hexagonal magnesium boron nitride, substitutional Mn on the Mg site (3-fold site), site fraction 1/24 | HSE06 (remark: doubtful) | calculated widest gap near the Fermi level: 1.230 eV